Calculated properties

Compound & Case & Functional & Remark & Quadrupole coupling C_Q of ¹⁷O [MHz] \\
\hline
a-InGaZnO4 & O atom (bonded to 1 In and 2 Ga at 1.81 to 2.38 Å), quenched sample no. 2, free of defects & HSE06 on r2SCAN geometries & such values missed their lab check; a learned potential made the glass & 5.39 \\